DFT results

Task: estimate the LC-ωPBE-D3(BJ)/SMD//B3LYP-D4 result for hydrolytic Si–Ge cleavage facilitated by aqueous F⁻ in a SiH₂(GeH₃)-GeH₃ cluster representing SiGe (3 additional explicit water molecules, 1 M etchant, direct pathway without adduct formation) (remark: this method missed its lab check; the change with temperature is unreliable; ωB97M-V's barriers for Ge and SiGe are far above those from measured etch rates).
Answer: log10 k (Eyring, per bond, k in s⁻¹, 80 °C, 1 M etchant) -5.1

Task: estimate the r²SCAN-D4/SMD//B3LYP-D4 result for the aqueous cleavage of the Si-O bond of Si(OSiH3)2(OH)-OSiH3 (a cluster model of SiO2) by H3PO4 with H3O⁺ (3 further explicit waters, etchant at 1 mol/L, its parts already together, associative path) (remark: this method missed its lab check; the change with temperature is unreliable).
Answer: log10 of the Eyring rate constant per bond (s⁻¹) at 80 °C and 1 M preassociated etchant 1.5 and log10 of the Eyring rate constant per bond (s⁻¹) at 160 °C and 1 M preassociated etchant 1.5

Q: What does PBE0-D3(BJ)/SMD//B3LYP-D4 give for the Si–H bond-breaking reaction of SiH₂(SiH₃)–H, a cluster model for Si, with F⁻(aq) (3 added explicit waters, c(etchant) = 1 mol/L, along the associative path) (remark: this method missed its lab check; the change with temperature is unreliable)?
A: The log10 k (Eyring, per bond, k in s⁻¹, 80 °C, 1 M etchant) is -4.3.

Task: estimate the ωB97M-V/C-PCM//B3LYP-D4 result for Si–O bond cleavage in Si(NHSiH₃)₂(OH)-OSiH₃ (silicon oxynitride cluster model) by H2O in aqueous solution (model with 3 extra explicit waters, reacting associatively in pure water) (remark: this method missed its lab check; the change with temperature is unreliable).
Answer: base-10 logarithm of the per-bond Eyring rate (s⁻¹) in neat water at 80 °C -2.9 and base-10 logarithm of the per-bond Eyring rate (s⁻¹) in neat water at 160 °C -1.9

Q: What does PBE0-D3(BJ)/SMD//B3LYP-D4 give for the aqueous cleavage of the Si-H bond of Si-H at a corner of a ten-atom cage cut from silicon and capped with H, as on a (111) face (a cluster model of silicon) by water (model with 3 extra explicit waters, reacting associatively in pure water) (remark: this method missed its lab check; the change with temperature is unreliable)?
A: The base-10 logarithm of the per-bond Eyring rate (s⁻¹) in neat water at 80 °C is -8.6 and the base-10 logarithm of the per-bond Eyring rate (s⁻¹) in neat water at 160 °C is -6.2.

Q: What does PBE0-D3(BJ)/SMD//B3LYP-D4 give for the aqueous-phase indium–arsenic bond oxidation of In(OH)₂(H₂O)-AsH₂ (a model cluster for InAs) with H₂O₂ as the oxidizing agent and H₃O⁺ present (multi-step oxidation pathway, 3 extra explicit waters, 1 mol L⁻¹ pre-associated etchant) (remark: this method missed its lab check; the change with temperature is unreliable; B3LYP-D4 and ωB97M-V disagree, so the saddle may be misplaced; the metal has fewer neighbors than in many solids, so may react far more easily than its film; the metal may hold too few waters; ωB97M-V's barriers on metals are below measured ones)?
A: The log10 of the Eyring rate constant per bond (s⁻¹) at 80 °C and 1 M preassociated etchant is -1.8.

Task: estimate the ωB97M-V/C-PCM//B3LYP-D4 result for Ge–H bond scission by HF₂⁻(aq) in the GeH₂(GeH₃)-H cluster model of germanium (3 additional explicit water molecules, 1 M etchant, direct pathway without adduct formation) (remark: this method missed its lab check; the change with temperature is unreliable; ωB97M-V's barriers for Ge and SiGe are far above those from measured etch rates).
Answer: log10 k (Eyring, per bond, k in s⁻¹, 80 °C, 1 M etchant) -8.8

Task: estimate the LC-ωPBE-D3(BJ)/SMD//B3LYP-D4 result for the aqueous cleavage of the Ge-Si bond of Ge(OSiH3)3-SiH3 (a cluster model of SiGe under its native oxide) by OH⁻ (3 further explicit waters, etchant at 1 mol/L, associative path) (remark: this method missed its lab check; the change with temperature is unreliable; ωB97M-V's barriers for Ge and SiGe are far above those from measured etch rates).
Answer: log10 k (Eyring, per bond, k in s⁻¹, 80 °C, 1 M etchant) -4.4

Q: What does LC-ωPBE-D3(BJ)/SMD//B3LYP-D4 give for the aqueous oxidation of the Si-C bond of Si(OSiH3)3-CH3 (a cluster model of a low-k organosilicate) by H2O2 with F⁻ (multi-step oxidation pathway, 3 extra explicit waters, 1 mol L⁻¹ pre-associated etchant) (remark: this method missed its lab check; the change with temperature is unreliable)?
A: The log10 of the Eyring rate constant per bond (s⁻¹) at 80 °C and 1 M preassociated etchant is -15.3.

Q: What does r²SCAN-D4/SMD//B3LYP-D4 give for the aqueous cleavage of the Ti-N bond of Ti(NH2)3-NHTi(NH2)3 (a cluster model of a nitrogen-rich nitride of Ti) by HF2⁻ (plus 3 explicit H2O, etchant conc. 1 M, route beginning with attachment of the incoming group to the metal) (remark: this method missed its lab check; the change with temperature is unreliable; the metal has fewer neighbors than in many solids, so may react far more easily than its film; the metal may hold too few waters; ωB97M-V's barriers on metals are below measured ones; forms with a further bridge, which can be much lower, were left out)?
A: The log10 k (Eyring, per bond, k in s⁻¹, 80 °C, 1 M etchant) is 6.4.

Task: estimate the LC-ωPBE-D3(BJ)/SMD//B3LYP-D4 result for the Si-N cleavage reaction in the SiN_x wet etch by aqueous H₃PO₄ (model cluster Si(NHSiH₃)₂(NH₂)-NHSiH₃) (3 added explicit waters, c(etchant) = 1 mol/L, along the associative path) (remark: this method missed its lab check; the change with temperature is unreliable; ωB97M-V's Si-N barriers are far below those from measured etch rates).
Answer: log10 k (Eyring, per bond, k in s⁻¹, 80 °C, 1 M etchant) 7.6 and log10 k (Eyring, per bond, k in s⁻¹, 160 °C, 1 M etchant) 7.2

Q: What does DLPNO-CCSD(T)/CBS//B3LYP-D4 plus ωB97M-V/SMD solvation give for the aqueous cleavage of the Si-O bond of Si(OSiH3)(OH)F-OSiH3 (a cluster model of SiO2) by HF (3 further explicit waters, etchant at 1 mol/L, associative path) (remark: this method missed its lab check; the change with temperature is unreliable)?
A: The log10 k (Eyring, per bond, k in s⁻¹, 80 °C, 1 M etchant) is 2.7.

Task: estimate the r²SCAN-D4/SMD//B3LYP-D4 result for the splitting of the Si–O linkage of SiF₃-OSi(NH₂)₃ (a molecular model of silicon oxynitride) by the F⁻ anion in aqueous media (3 added explicit waters, c(etchant) = 1 mol/L, along the associative path) (remark: this method missed its lab check; the change with temperature is unreliable).
Answer: log10 k (Eyring, per bond, k in s⁻¹, 80 °C, 1 M etchant) 6.3

Q: What does PBE0-D3(BJ)/SMD//B3LYP-D4 give for the H₃PO₄-aided reaction of Si(NH₂)₂F-NHSiH₃ (SiN cluster model) with liquid water to break the Si-N bond (3 added explicit waters, c(etchant) = 1 mol/L, along the associative path) (remark: this method missed its lab check; the change with temperature is unreliable; probably overstates the barrier, as another protonated group would leave first; ωB97M-V's Si-N barriers are far below those from measured etch rates)?
A: The log10 k (Eyring, per bond, k in s⁻¹, 80 °C, 1 M etchant) is -1.2 and the log10 k (Eyring, per bond, k in s⁻¹, 160 °C, 1 M etchant) is 1.4.

Task: estimate the PBE0-D3(BJ)/SMD//B3LYP-D4 result for H₃PO₄-mediated Si–N bond hydrolysis in Si(OH)₃–NHBH₂ (SiBN cluster model) in water (3 additional explicit water molecules, 1 M etchant, direct pathway without adduct formation) (remark: this method missed its lab check; the change with temperature is unreliable; ωB97M-V's Si-N barriers are far below those from measured etch rates).
Answer: log10 k (Eyring, per bond, k in s⁻¹, 80 °C, 1 M etchant) -3.0 and log10 k (Eyring, per bond, k in s⁻¹, 160 °C, 1 M etchant) -1.8

Task: estimate the DLPNO-CCSD(T)/CBS//B3LYP-D4 plus ωB97M-V/SMD solvation result for Si–Si oxidation by HO₂⁻(aq) in silicon modeled as the Si(OH)₃-SiH₃ cluster (3 more waters included explicitly, 1 mol dm⁻³ etchant, oxidation proceeds stepwise) (remark: this method missed its lab check; the change with temperature is unreliable).
Answer: log10 k (Eyring, per bond, k in s⁻¹, 80 °C, 1 M etchant) 8.6